{"formula": "amorphous In-Ga-O with In:Ga = 1:5", "case": "O atom (bonded to 1 In and 2 Ga; 3.25 Å from the defect) at interstitial H (charge +1; as a hydroxyl; nearest metals Ga at 2.4 Å, Ga at 2.6 Å, Ga at 2.7 Å, In at 2.8 Å and In at 2.9 Å)", "xc": "r2SCAN", "remark": "such values missed their lab check; a learned potential made the glass", "nuclear quadrupole coupling constant C_Q of ¹⁷O [MHz]": 5.05, "asymmetry parameter of the nuclear quadrupole interaction": 0.79}
{"formula": "indium gallium zinc oxide", "case": "primary O recoil, layered Ga/Zn-ordered structure (b < a < c), PKA bonded to 3 In and 1 Zn, 182-atom supercell at 0 K, recoil about 3° off [100], 60° from aiming at a bonded neighbour, passing 0.9 Å from the In atom 3.9 Å ahead, one trajectory after a 14.3 eV recoil", "xc": "HSE06 on r2SCAN geometries", "remark": "not checked against measurements; may depend on the k-points and the cell's size", "excess energy of the relaxed damaged cell over the undamaged cell [eV]": 6.33}
{"formula": "amorphous Ga-Zn-O with Ga:Zn = 1:2", "case": "Zn atom (bonded to 4 O; 3.72 Å from the defect) at an O vacancy with one H 2.8 Å away (charge -1; as H on metal; the missing O was bonded to 3 Ga; the metals nearest to the vacant site are Ga at 1.5 Å, Ga at 1.6 Å, Ga at 2.5 Å, Zn at 3.3 Å and Zn at 3.7 Å)", "xc": "r2SCAN", "remark": "such values missed their lab check; a learned potential made the glass; metals trap two of the electrons, and in HSE06 such forms are almost never as stable as charge +1", "C_Q(⁶⁷Zn) [MHz]": 20.8, "asymmetry parameter of the nuclear quadrupole interaction": 0.24}
{"formula": "wurtzite cadmium monosulfide", "sg": "P63mc, hexagonal", "case": "Gd_Cd", "xc": "HSE06", "nearest-neighbour Gd–S distance, charge state +1 [Å]": 2.64, "off-center displacement of Gd (charge state +1) [Å]": 0.08}
{"formula": "gaseous SiCl3(NHMe)", "case": "name: trichloro(methylamino)silane", "xc": "G0W0@ωB97X-D3(BJ)//ωB97X-D3(BJ)", "binding energy of occupied level 1, counted from the highest, with levels of like energy grouped [eV]": 10.1, "binding energy of occupied level 2, counted from the highest, with levels of like energy grouped [eV]": 11.7, "binding energy of occupied level 3, counted from the highest, with levels of like energy grouped [eV]": 12.1, "binding energy of occupied level 4, counted from the highest, with levels of like energy grouped [eV]": 12.6, "binding energy of occupied level 5, counted from the highest, with levels of like energy grouped [eV]": 12.8, "binding energy of occupied level 6, counted from the highest, with levels of like energy grouped [eV]": 14.0}
{"formula": "InAlP2 (P-4m2) with C on 12.5% of the In sites (1.4×10²¹ cm⁻³)", "case": "ordered alloy, periodic array of neutral dopants, at the undoped r2SCAN lattice, site symmetry m, no spin-orbit coupling", "xc": "r2SCAN", "remark": "not checked against measurements; another form is close in energy, and other methods may prefer it", "calculated average energy above EV of the second-lowest majority-spin defect band in the gap [eV]": 1.70, "calculated bottom of the second-lowest majority-spin impurity band in the gap above the valence band edge [eV]": 1.25, "calculated E_top − E_VBM of the second-lowest majority-spin impurity band in the gap [eV]": 1.95, "filling fraction of the second-lowest in-gap impurity band in the majority-spin channel [%]": 0.0, "C character of the second-lowest majority-spin impurity band in the band gap [%]": 13, "contribution of the neighbors of C to the second-lowest majority-spin impurity band in the gap [%]": 29}
{"formula": "elemental silicon", "case": "Pt_Si–O_i, most stable geometry for each charge state", "xc": "DD-r2SCAN", "defect relaxation volume for q = 0 [Å³]": 9.6, "minimum dE_f/dε over defect orientations for biaxial tensile strain in the (001) plane, charge state 0 [meV/%]": -142, "maximum dE_f/dε over defect orientations for biaxial tensile strain in the (001) plane, charge state 0 [meV/%]": 60, "dE_f/dε for uniaxial stress ∥ [110] (ε > 0 in tension, q = 0, min. over orientations) [meV/%]": -148, "strain derivative of the defect formation energy for uniaxial stress along [110] (tensile strain positive), charge state 0, maximum over defect orientations [meV/%]": 84}
{"formula": "zinc monoselenide", "case": "F_Se, 1E20 defects/cm3 of charge +1, F relaxes away from the ideal site, phonon scattering by carriers not included", "xc": "r2SCAN + T-matrix and Boltzmann transport", "remark": "this method missed its lab check on dopants that give free carriers; the defect's scattering is probably a little low; rough, as a distortion around the defect is nearly unstable", "lattice thermal conductivity reduction at 300 K [%]": 52, "excess thermal resistivity at 300 K [m K/kW]": 60}
{"formula": "monoclinic gallium sesquioxide", "case": "Al_Ga–Mg_Ga, charge +1, spin 1, on the Ga site with 6 O at a mean 2.00 Å and the Ga site with 6 O at a mean 2.00 Å, about C1 symmetry, nucleus: Ga with 6 O at 1.93 to 2.11 Å, 2.11 Å from the atom with the most spin", "xc": "r2SCAN on HSE06 geometries", "remark": "the isotropic part lacks core polarization; in a test radical the isotropic part was over 25% off the all-electron value", "⁶⁹Ga isotropic hyperfine coupling [MHz]": -20.5, "dipolar hyperfine coupling T(⁶⁹Ga) (A∥ = A_iso + 2T) [MHz]": 0.29}
{"formula": "an As vacancy with added F near the interface of Al2O3 on As-terminated GaAs(001)", "case": "0.7 Å into the GaAs from interface 1, the upper As-terminated (001) face of GaAs against Al2O3", "xc": "HSE06", "remark": "one site in one model; its depth differs with its charge; this method missed its lab check", "isotropic part of the 69Ga hyperfine tensor at the atom with the largest spin, charge state +1 [MHz]": 1463.4}
{"formula": "Al8SbAs7", "sg": "F-43m", "case": "Ta on Al's site, an ordered alloy, on the 16e site with 4 As neighbours at a mean 2.48 Å", "xc": "r2SCAN", "nearest-neighbour Ta–As distance, charge state +2 [Å]": 2.49, "off-center displacement of Ta (charge state +2) [Å]": 0.05, "nearest-neighbour Ta–As distance, charge state +1 [Å]": 2.54, "off-center displacement of Ta (charge state +1) [Å]": 0.03, "nearest-neighbour Ta–As distance, charge state 0 [Å]": 2.56, "off-center displacement of Ta (charge state 0) [Å]": 0.01}
{"formula": "amorphous phase of In-Ga-Zn-O with 3:2:1 cation stoichiometry", "case": "O atom (bonded to 3 Ga; 2.68 Å from the defect) at an O vacancy with one H 6.8 Å away (charge +1; as H on metal; the missing O was bonded to 2 In, 1 Ga and 1 Zn; the metals nearest to the vacant site are Zn at 1.9 Å, In at 1.9 Å, Ga at 2.3 Å, In at 2.5 Å and In at 3.4 Å)", "xc": "r2SCAN", "remark": "not checked against measurements; a learned potential made the glass; includes a lasting rearrangement of the glass; without the cell's charged background, about 0.2 eV higher per unit of positive charge; with the core hole its sign may differ", "O 1s XPS binding energy shift (initial-state approximation) referenced to the mean of all O sites in the defect-free film [eV]": 0.55, "initial-state O 1s core-level shift (CLS) from the same atom's binding energy in the pristine structure [eV]": 0.13}
{"formula": "rhombohedral perovskite lanthanum aluminium oxide", "case": "Hf_Al–Si_Al, charge +2, C1 symmetry, atom: the defect's Si, with 6 O as neighbours", "xc": "RPBE at r2SCAN's lattice", "largest wavenumber from the one-atom partial Hessian (rest of the lattice frozen) [cm-1]": 523}
{"formula": "amorphous Ga-Zn-O with Ga:Zn = 1:5", "case": "Zn atom (bonded to 4 O; 4.00 Å from the defect) at an O vacancy holding one H (charge -1; as H on metal; the missing O was bonded to 4 Zn; nearest metals Zn at 1.9 Å, Zn at 2.0 Å, Zn at 2.1 Å, Zn at 2.2 Å and Zn at 3.4 Å)", "xc": "r2SCAN", "remark": "not checked against measurements; a learned potential made the glass; it may ionize in a larger cell; metals trap two of the electrons, and in HSE06 such forms are almost never as stable as charge +1; without the cell's charged background, about 0.2 eV higher per unit of positive charge; with the core hole its sign may differ", "Zn 1s XPS binding energy shift (initial-state approximation) referenced to the mean of all Zn sites in the defect-free film [eV]": -0.03, "initial-state Zn 1s core-level shift (CLS) from the same atom's binding energy in the pristine structure [eV]": -0.01}
{"formula": "amorphous phase of In-Ga-Zn-O with 5:1:3 cation stoichiometry", "case": "In atom (bonded to 5 O at 2.02 to 2.34 Å), undefected host, quenched structure no. 5", "xc": "LAK on r2SCAN geometries", "remark": "such values missed their lab check, which had only other elements; a learned potential made the glass", "C_Q (e²qQ/h) of ¹¹⁵In [MHz]": -337}
{"formula": "Al2Sc", "sg": "Fd-3m", "case": "interstitial O next to a vacancy of Al", "xc": "r2SCAN", "Ω_rel (supercell size: 192 sites) [Å³]": 2.5, "minimum interatomic distance between the defect atom and Al [Å]": 1.82, "distance from the O defect atom to the center of the vacant site [Å]": 1.76}